Calculations on the gas-phase reaction CoCp2 + SiCl(OSiH3)3 → CoCpCl + Si(OSiH3)3(cyclo[CHCHCHCHCH]) (second reactant: a molecular model of a chloride; surface modeled: silica) with ωB97X-D3(BJ) yield a d(Co–Cl) of the new bond in the first product of 2.13 Å, a Mayer bond index for the Co-Cl bond formed in the first product of 1.04, a net atomic charge of Co in the first product by Hirshfeld partitioning of 0.32 e, a d(Si–C) of the new bond in the second product of 1.87 Å, a Si–C Mayer bond order in the second product (new bond) of 0.98 and a Hirshfeld (stockholder) charge on the reaction-centre Si of the second product of 0.56 e.
With TASK, we obtain for interstitial In near the interface of amorphous HfO2 on amorphous In3GaZn2O8 (1.0 Å into the amorphous HfO2 from interface 1, bonded to 4 O at charge +3, bonded to 1 In + 3 O at charge +1) (remark: one site in one model; includes a wider rearrangement of the stack; not converged with the cell's size; the same calculation in HSE06 missed its lab check) an effective U for charge state +2 of -0.50 eV.
With rev-vdW-DF2, we obtain for CH3CCH adsorbed on Al-terminated Ni2Al3(10-11) a nearest surface Al distance from adsorbate C of 2.01 Å, a r_max(C–H), adsorbate-internal bonds of 1.11 Å and a largest C-C bond length inside the adsorbate of 1.52 Å.
With G0W0@ωB97X-D3(BJ)//ωB97X-D3(BJ), we obtain for gaseous Rh(EtCp)(CO)2 (name: dicarbonyl(ethylcyclopentadienyl)rhodium) (remark: not checked against measurements) an E_B of occupied level 1 (numbered from the HOMO, degenerate levels grouped) of 7.4 eV, an E_B of occupied level 2 (numbered from the HOMO, degenerate levels grouped) of 8.3 eV, an E_B of occupied level 3 (numbered from the HOMO, degenerate levels grouped) of 9.3 eV, an E_B of occupied level 4 (numbered from the HOMO, degenerate levels grouped) of 9.5 eV, an E_B of occupied level 5 (numbered from the HOMO, degenerate levels grouped) of 10.1 eV and an E_B of occupied level 6 (numbered from the HOMO, degenerate levels grouped) of 10.5 eV.
Calculations on the reaction Ni(Me-amd)2* → Ni(Me-amd)* + Me-amd* on Al-terminated NiAl(100) (Me-amd: N,N'-dimethylacetamidinate) with RPBE//rev-vdW-DF2 (remark: this method puts whole depositions too far uphill) yield a reaction energy at infinite separation of the adsorbed species of -0.96 eV.
With r²SCAN on r²SCAN+rVV10 geometries, we obtain for the reaction Nb-O + H2 → Nb-H + H-O of one molecule with one Nb-O bond in amorphous-phase Nb₂O₅ (at the bond giving the lowest saddle point located) (remark: barely checked against measurements; a learned potential made the glass; probably about 0.2 eV too low, to judge by coupled cluster on molecules; the search is unsure in glasses with a metal; reducing the cations instead may be far more favourable; the attacked bond doesn't fully break) an activation energy relative to the molecule's lowest-energy state next to the bond of 0.68 eV.
Calculations on interstitial O near the SiO₂/Al₀.₂₅Ga₀.₇₅N interfaces on both polar faces (0.3 Å into the amorphous SiO2 from interface 2, the N face, (000-1), of Al0.25Ga0.75N against SiO2, bonded to 1 Ga + 1 O + 1 Si at charge +2, bonded to 1 Ga + 1 Si at charge -2, Fermi level at the VBM of Al0.25Ga0.75N, against O2 molecules) with HISS (remark: one site in one model; its depth differs with its charge; not checked against measurements) yield a defect formation energy in charge state -1 of 3.85 eV.
With harmonic transition-state theory on r²SCAN+rVV10//rev-vdW-DF2, we obtain for HCOOH(ads) → HCOO(ads) + H(ads) on Ru(101̄5) at a CO precoverage of 8.9 nm⁻² (surface cell area 1.35 nm²) (remark: the same calculation in rev-vdW-DF2 missed its lab check on clean surfaces' barriers; the layer rearranges into a higher form than its reference, and a lower one may exist; the search may have missed a lower arrangement of the layer) a log₁₀ of the forward rate constant k_f (s⁻¹) at 200 °C of 8.2, a log₁₀ of the forward rate constant k_f (s⁻¹) at 300 °C of 8.9 and a log₁₀ of the forward rate constant k_f (s⁻¹) at 400 °C of 9.5.
With HSE06-D3(BJ)//r²SCAN+rVV10, we obtain for the etch step (*N)SiF3 + HF(g) → *NH + SiF4(g) (HF breaking the last Si-N back bond; once the site has reacted with 2 HF; the site also has a dative bond to *NH2) on (101̄0) surface of β-Si₃N₄ terminated by NH₂ (4.5 nm⁻²) and NH (4.5 nm⁻²) (1.32 nm² surface cell) (remark: r2SCAN+rVV10 missed its lab check on barriers) an energy barrier from the adsorbed reactants to the transition state of 1.21 eV, a ΔE‡ measured from the separated reactants of 0.45 eV and a transition-state energy relative to the adsorbed products of 1.75 eV.
Calculations on a Ni dopant on a B site in cubic BN (charge -1, spin 1, about Cs symmetry, nucleus: Ni with 4 N at 1.81 to 1.82 Å, part of the defect and with the most spin) with DFT-HSE06 (remark: not checked against measurements) yield a ⁶¹Ni quadrupole coupling constant of -61.5 MHz and an asymmetry parameter of the electric-field-gradient (EFG) tensor of 0.33.
With RPBE//rev-vdW-DF2, we obtain for the reaction Ni(CH2CHCH2)(Cp)* → Ni(CH2CCH2)(Cp)* + H* on Ni-terminated δ-Ni2Si(100) (axes b < a < c) precovered with 5.7 CH3 per nm² (1.05 nm² cell) (remark: the layer rearranges into a higher form than its reference, and a lower one may exist; the reactant is unbound in this method, so this means little) an E_TS − E_IS, with the adsorbed reactant as initial state of 0.86 eV.
With DFT-r2SCAN, we obtain for an O atom (bonded to 4 Zn; 2.87 Å from the defect) at an O vacancy holding one H (charge +1; as H on metal; the missing O was bonded to 2 In and 2 Zn; nearest metals Zn at 2.0 Å, Zn at 2.0 Å, In at 2.2 Å, In at 2.9 Å and Zn at 3.2 Å) in indium zinc oxide (amorphous, 1 In per 5 Zn) (remark: not checked against measurements; a learned potential made the glass; without the cell's charged background, about 0.2 eV higher per unit of positive charge; with the core hole its sign may differ) an initial-state oxygen 1s core-electron binding energy minus its mean value in the film without defects of 0.09 eV and an initial-state O 1s core-level shift (CLS) from the same atom's binding energy in the pristine structure of 0.00 eV.
With DFT-r2SCAN, we obtain for an O atom (bonded to 4 In; 3.15 Å from the defect) at an O vacancy (charge +2; the missing O was bonded to 4 In and 1 Zn; nearest metals Zn at 2.3 Å, In at 2.4 Å, In at 2.4 Å, In at 2.5 Å and In at 2.8 Å) in amorphous In-Zn oxide (In:Zn = 2:1) (remark: such values missed their lab check; a learned potential made the glass; includes a lasting rearrangement of the glass) a ¹⁷O C_Q of 2.54 MHz and an EFG tensor asymmetry of 0.32.
With HISS, we obtain for a nitrogen dangling bond with two Si neighbours and one Al neighbour plus an added F atom, near the interface of Si₃N₄ grown on the polar faces of Al₀.₂₅Ga₀.₇₅N (1.1 Å into amorphous Si₃N₄ from interface 1 (metal-polar Al₀.₂₅Ga₀.₇₅N(0001)/Si₃N₄)) (remark: one site in one model; the carrier is trapped on other atoms nearby; the site was built around H, so may be tight; a lower structure may be missing; a nearby site is lower; a lower state of another sort isn't counted; not checked against measurements) a binding energy of F relative to a free F atom (positive if bound), charge state 0 before and after binding of 1.85 eV and a F BE w.r.t. isolated atom (Fermi level at Al₀.₂₅Ga₀.₇₅N VB maximum, positive = bound) of 1.85 eV.
With CCSD(T)//ωB97X-D3(BJ), we obtain for the gas-phase oxidative addition of CH₃CH₂I to RhCl₃ to form Rh(C₂H₅)Cl₃I (remark: the same calculation in ωB97M-V missed its lab check on activation energies; a ground state's spin is unsure; backside and radical paths weren't searched; its basis overbinds saddles with such heavy atoms, so the barrier is probably too low) a 298 K activation enthalpy for the singlet channel measured from the separated-reactant asymptote of 1.0 kJ mol⁻¹.
Calculations on the etch step *SnF2 + HF(g) → *SnF2-F + H (on 1 O) (HF splitting its H-F bond; once the site has reacted with 2 HF) on bare rutile SnO2(110) (1.29 nm² cell) with r²SCAN+rVV10 (remark: sensitive to the slab's thickness; charges from the smooth valence density) yield a total Bader charge of the atoms that came from the gas (after the step, with any gaseous product gone) of -0.08 e.